- cuprite Cu₂O, Fᵢ⁰, 24-atom supercell: PBEsol (remark: doubtful: the moment doesn't fit the electron count, so bands are partly filled on this k-mesh) total spin magnetic moment of the cell 0.687 Bohr magnetons, largest atomic spin magnetic moment 0.074 Bohr magnetons
- tetragonal Zr₂GeSiO₈ (space group P-4m2, No. 115), Sb_Zr, 1 out of 4: PBEsol total spin magnetic moment of the cell 1 Bohr magnetons, largest atomic spin magnetic moment 0.214 Bohr magnetons